Calculated properties

formula, space group, system, functional, WF [eV]
Cu2Pd5Sb (100) surface, I4/mmm, 6.1 Å thick, PBEsol, 4.84
Pd12W (001) surface, Im-3, 3.7 Å thick, HSE06, 4.58
CoCu3, C2/m, "(010) surface, 6.1 Å film", HISS, 4.24
SnInCu2 (100) surface, Pmmn, 8.1 Å thick, r2SCAN+D3(BJ), 4.50
Co3Rh2 (10-11) surface, R-3m, 8.9 Å thick, MS-PBEl, 4.40
ScHfZr2, Pnma, "(001) surface, 19.2 Å film", r2SCAN, 3.18
Sc3Ir2Zn, P4/mmm, "(101) surface, 12.1 Å film", r2SCAN+D3(BJ)-ATM, 3.80
NiSc2As (010) surface, Amm2, 9.1 Å thick, HSE06, 3.93